Calculations on the intermediate in the aqueous cleavage of the B-O bond of B(OH)2-OSi(OH)3 (a cluster model of borosilicate glass) by F⁻ (6 further explicit waters, etchant at 1 mol/L, associative path; at this point: adduct) with ωB97M-V/SMD//B3LYP-D4 yield a WBI(B–O_leaving) of 0.79, a charge of the central B in Knizia's intrinsic atomic orbital scheme of 0.92 e, an intrinsic atomic orbital (IAO) charge of the departing oxygen of -0.91 e and a Wiberg bond index (WBI) for the new B-F bond of 0.64.

With ωB97M-V/SMD//B3LYP-D4, we obtain for the second transition state in the aqueous cleavage of the B-O bond of B(OH)2-OSi(OH)3 (a cluster model of borosilicate glass) by OH⁻ (6 further explicit waters, etchant at 1 mol/L, associative path; at this point: 2 H transfers) a WBI(B–O_leaving) of 0.79, a charge of the central B in Knizia's intrinsic atomic orbital scheme of 0.87 e and an intrinsic atomic orbital (IAO) charge of the departing oxygen of -0.92 e.

With ωB97M-V/SMD//B3LYP-D4, we obtain for the first transition state in the aqueous cleavage of the B-O bond of B(OH)2-OSi(OH)3 (a cluster model of borosilicate glass) by F⁻ (2 further explicit waters, etchant at 1 mol/L, associative path; at this point: B-F forms) a WBI(B–O_leaving) of 0.89, a charge of the central B in Knizia's intrinsic atomic orbital scheme of 0.93 e, an intrinsic atomic orbital (IAO) charge of the departing oxygen of -0.90 e and a B-F WBO (bond being formed) of 0.23.

With ωB97M-V/SMD//B3LYP-D4, we obtain for the transition state in the aqueous cleavage of the B-O bond of [BF3-OSiH3]⁻ (a cluster model of borosilicate glass) by OH⁻ (3 further explicit waters, etchant at 1 mol/L, direct path with no adduct; at this point: B-O forms, B-O breaks and H transfer) (remark: continuum solvation is poor at so high a charge) a WBI(B–O_leaving) of 0.15, a charge of the central B in Knizia's intrinsic atomic orbital scheme of 1.11 e, an intrinsic atomic orbital (IAO) charge of the departing oxygen of -1.10 e and a B-O WBO (bond being formed) of 0.19.